DFT results

Pb₃Ge₂Sn (space group No. 119) by AM05 => enthalpy of formation 0.24 eV atom⁻¹
MnAuCoGe (space group No. 216), cell parameters taken from MnRhCoGe by PBEsol+DMFT => highest long-lived on-site d-electron moment in the paramagnetic (PM) phase 3.439 μB, largest instantaneous d-electron local moment 3.594 μB